Task: estimate the r2SCAN meta-GGA result for an O atom (bonded to 1 In and 2 Ga; 3.28 Å from the defect) at an O vacancy holding one H (charge +1; as H on metal; the missing O was bonded to 1 In, 1 Ga and 1 Zn; nearest metals In at 2.1 Å, Zn at 2.4 Å, Ga at 3.3 Å, In at 3.5 Å and Zn at 3.7 Å) in low-density amorphous InGaZnO4 (5.24 g/cm³) (remark: such values missed their lab check; a learned potential made the glass; includes a lasting rearrangement of the glass).
Answer: quadrupole coupling C_Q of ¹⁷O 6.05 MHz and field-gradient asymmetry η 0.28